DFT results

We ran r2SCAN on HSE06 geometries on Zn on Si's site in Si2N2O [Cmc21] (charge 0, spin 1, about C1 symmetry, nucleus: Si with 1 O at 1.62 Å and 3 N at 1.71 to 1.74 Å, 1.74 Å from the atom with the most spin, mean of 2 alike) (remark: the isotropic part lacks core polarization) and found that its isotropic ²⁹Si hyperfine coupling a is 12.9 MHz and its axial ²⁹Si hyperfine coupling b (A∥ = a + 2b) is 0.12 MHz.
We ran DD-PBE0 on HSE06 geometries on interstitial H neighboring interstitial Fe (H_i–Fe_i) in silicon (Si) (charge +2, spin 3/2, about Cs symmetry, nucleus: Si with 4 Si at 2.35 to 2.41 Å and 1 Fe at 2.77 Å, 2.77 Å from the atom with the most spin, mean of 2 alike) (remark: the isotropic part lacks core polarization) and found that its isotropic ²⁹Si hyperfine coupling a is -5.02 MHz and its axial ²⁹Si hyperfine coupling b (A∥ = a + 2b) is -0.58 MHz.
When Cu on Si's site in 4H-SiC [P63mc] (4H polytype, charge 0, spin 3/2, on the hexagonal site of Si, about C3v symmetry, nucleus: Si with 4 C at 1.86 to 1.89 Å, 3.09 Å from the atom with the most spin, mean of 6 alike) is calculated with PBEsol on HSE06 geometries (remark: the isotropic part lacks core polarization), the isotropic ²⁹Si hyperfine coupling a is 2.24 MHz and the axial ²⁹Si hyperfine coupling b (A∥ = a + 2b) is -0.57 MHz.
We ran r2SCAN on HSE06 geometries on a Ge-on-N substitution (Ge_N) in β-silicon nitride (charge 0, spin 1/2, on the N site with 3 Si at a mean 1.73 Å, about C3h symmetry, nucleus: Si with 4 N at 1.71 to 1.74 Å, 4.4 Å from the atom with the most spin, mean of 6 alike) (remark: this charge is never the stable one; the isotropic part lacks core polarization) and found that its isotropic ²⁹Si hyperfine coupling a is -4.49 MHz and its axial ²⁹Si hyperfine coupling b (A∥ = a + 2b) is -0.50 MHz.
When a Be-on-Si substitution (Be_Si) in low quartz (silica) (charge -1, spin 1/2, about C1 symmetry, nucleus: Si with 4 O at 1.61 to 1.62 Å, 4.25 Å from the atom with the most spin) is calculated with PBEsol on HSE06 geometries (remark: the isotropic part lacks core polarization), the isotropic ²⁹Si hyperfine coupling a is -2.99 MHz and the axial ²⁹Si hyperfine coupling b (A∥ = a + 2b) is -0.41 MHz.
We ran HSE06 hybrid DFT on an oxygen divacancy (V_O–V_O) in hafnon (hafnium silicate) (charge +1, spin 1/2, about C2v symmetry, nucleus: Si with 4 O at 1.62 to 1.65 Å, 5.43 Å from the atom with the most spin, mean of 2 alike) (remark: the isotropic part lacks core polarization) and found that its isotropic ²⁹Si hyperfine coupling a is -11.5 MHz and its axial ²⁹Si hyperfine coupling b (A∥ = a + 2b) is -0.49 MHz.
We ran HSE06 hybrid DFT on P on Ge's site next to a vacancy of Si in zinc-blende SiGe [F-43m] (an ordered alloy, charge -1, spin 1, about C3v symmetry, nucleus: Si with 4 Ge at 2.40 to 2.41 Å, 6.23 Å from the atom with the most spin, mean of 6 alike) (remark: the ground state is unsure; the isotropic part lacks core polarization) and found that its isotropic ²⁹Si hyperfine coupling a is -5.18 MHz and its axial ²⁹Si hyperfine coupling b (A∥ = a + 2b) is -1.13 MHz.